[r2SCAN+rVV10] amorphous SiO2 with 4.1 OH per nm², O atom (in a molecule with no bond to the surface; bonded to H and C; accepting an H bond from O, donating an H bond to O) of intact adsorbed iPrOH, coverage 0.69 per nm² (remark: one small patch, and a learned potential made the glass; the surface is metastable, as it has a lower form): bond length O-H = 0.97 Å, bond length O-C = 1.45 Å, hydrogen-bond length from H to its acceptor (accepted from O) = 1.59 Å, hydrogen-bond length from H to its acceptor (donated to O) = 1.90 Å, height above the adsorbate-free surface's top heavy atom = -0.7 Å